Simulation summary

hexagonal LaPt₅ (P6/mmm), +1.6% [11̄00] uniaxial strain; PBE (remark: doubtful); density of states within about 0.2 eV of the Fermi level 0.741 states/eV per atom
trigonal Ga₃P₂As (P3̄m1), in the In₃P₂As lattice; WC; density of states within about 0.2 eV of the Fermi level 0.548 states/eV per atom
VPd3Ni2SiGe2 (Pm), -2.4% biaxial strain in the (001) plane; PBEsol; density of states within about 0.2 eV of the Fermi level 0.651 states/eV per atom; spin polarisation near the Fermi level -12.24 %; largest spin moment on one atom 0.930 μB; energy relative to the unstrained cell 8.687 meV/atom; mean in-plane stress, positive in tension -4.539 GPa
Mg4VN4 (P-43m), +1.2% biaxial strain in the (001) plane; PBE; density of states within about 0.2 eV of the Fermi level 0.324 states/eV per atom; spin polarisation near the Fermi level 99.94 %; largest spin moment on one atom 0.834 μB
rhombohedral CoNiSi₄ (R3̄m); rev-vdW-DF2; density of states within about 0.2 eV of the Fermi level 0.192 states/eV per atom
orthorhombic TaTi₂Al₆ (C222), at p = 20 GPa; AM05 (remark: doubtful: the average over energy may be far from the value at the Fermi level itself, and can even change the other way); density of states within about 0.2 eV of the Fermi level 1.024 states/eV per atom
monoclinic PtPd₂NiSi₄ (Pm); WC; density of states within about 0.2 eV of the Fermi level 0.279 states/eV per atom
Sn2MgIn (Fm-3m); PBEsol (remark: doubtful); density of states within about 0.2 eV of the Fermi level 0.516 states/eV per atom; mean Fermi velocity 8.558 10⁵ m/s
antifluorite Mg₂Sn; LDA (VWN); density of states within about 0.2 eV of the Fermi level 0.088 states/eV per atom
Ag2YTe2F (Cmmm); PBEsol; density of states within about 0.2 eV of the Fermi level 0.224 states/eV per atom
hexagonal MoReS₂Se₂ (P6̄m2), +0.75% [112̄0] uniaxial strain; PBE+D3(BJ); density of states within about 0.2 eV of the Fermi level 0.403 states/eV per atom; energy relative to the unstrained cell 0.509 meV/atom; uniaxial stress, positive in tension 1.243 GPa
hexagonal Hf₂ZrNbN₄ (P6̄m2); PBEsol; density of states within about 0.2 eV of the Fermi level 0.382 states/eV per atom
orthorhombic Ta₂WMo₂ (Fmmm), -0.8% [001] uniaxial strain; SCAN; density of states within about 0.2 eV of the Fermi level 0.522 states/eV per atom
trigonal Ag₂CuSn (P3m1), at p = 2.5 GPa; r2SCAN; density of states within about 0.2 eV of the Fermi level 0.331 states/eV per atom
rhombohedral Mo₃Cr₃Pb₂ (R32); PBEsol (remark: doubtful); density of states within about 0.2 eV of the Fermi level 0.864 states/eV per atom; largest spin moment on one atom 0.976 μB
orthorhombic PtPdSi₂ (Pmc2₁), +2% [001] uniaxial strain; PBEsol+SOC; density of states within about 0.2 eV of the Fermi level 0.255 states/eV per atom
rhombohedral NbZrC₂ (R3̄m); SCAN; density of states within about 0.2 eV of the Fermi level 0.307 states/eV per atom; mean Fermi velocity 6.587 10⁵ m/s
TiSi2-type TiGe₂, under biaxial strain of -0.75% in the (001) plane; PBEsol; density of states within about 0.2 eV of the Fermi level 0.363 states/eV per atom; energy relative to the unstrained cell 1.767 meV/atom; mean in-plane stress, positive in tension -1.951 GPa
monoclinic Ta₂Nb₂TiC₅ (Cm), under biaxial strain of -1.2% in the (010) plane; LDA; density of states within about 0.2 eV of the Fermi level 0.314 states/eV per atom
cubic ScAg₃C (Pm3̄m); SCAN; density of states within about 0.2 eV of the Fermi level 0.749 states/eV per atom
hexagonal WN (P6₃/mmc); r2SCAN; density of states within about 0.2 eV of the Fermi level 0.381 states/eV per atom; mean Fermi velocity 8.334 10⁵ m/s
hexagonal La₆AgIn (P6̄m2), in the Eu₆AgIn lattice; r2SCAN; density of states within about 0.2 eV of the Fermi level 1.314 states/eV per atom
hexagonal NiS, (0001) in-plane biaxial strain of +2.4%, no out-of-plane cell relaxation; PBE; density of states within about 0.2 eV of the Fermi level 0.722 states/eV per atom; mean Fermi velocity 3.423 10⁵ m/s; energy relative to the unstrained cell 14.07 meV/atom; mean in-plane stress, positive in tension 6.677 GPa
ReSSe, two-dimensional crystal; PBEsol; density of states within about 0.2 eV of the Fermi level 0.540 states/eV per atom; mean in-plane Young's modulus of the sheet 131.8 N/m
epsilon-FeSi-type NiSi; LDA; density of states within about 0.2 eV of the Fermi level 0.333 states/eV per atom
hexagonal VWSe₄ (P6̄m2), in the TaWSe₄ lattice; PBE; density of states within about 0.2 eV of the Fermi level 0.182 states/eV per atom; spin polarisation near the Fermi level -45.43 %; largest spin moment on one atom 1.188 μB
CaPd5 (P6/mmm); rVV10; density of states within about 0.2 eV of the Fermi level 0.941 states/eV per atom
PbSn (R-3m); PBE; density of states within about 0.2 eV of the Fermi level 0.541 states/eV per atom; mean Fermi velocity 12.65 10⁵ m/s; energy relative to the I-4m2 structure -63.52 meV/atom
orthorhombic NbTiSi₄ (Amm2); LDA; density of states within about 0.2 eV of the Fermi level 0.406 states/eV per atom
monoclinic PtPd₃Si₄ (Pm), in the PtNi₃Si₄ lattice; PBE; density of states within about 0.2 eV of the Fermi level 0.227 states/eV per atom
L12-ordered Cu₃Ag, under biaxial strain of -2% in the (001) plane; TPSS; density of states within about 0.2 eV of the Fermi level 0.273 states/eV per atom; energy relative to the unstrained cell 7.399 meV/atom; mean in-plane stress, positive in tension -3.660 GPa
B1 HfN; PBEsol; density of states within about 0.2 eV of the Fermi level 0.299 states/eV per atom; mean Fermi velocity 11.08 10⁵ m/s; shear modulus (Hill average) 168.9 GPa; Young's modulus (Hill average) 425.2 GPa; energy relative to the P63/mmc structure -30.95 meV/atom; Poisson's ratio (Hill average) 0.259 [measured: shear modulus 202 GPa (cubic), Young's modulus 411 GPa (rock salt), Poisson's ratio 0.25 (cubic)]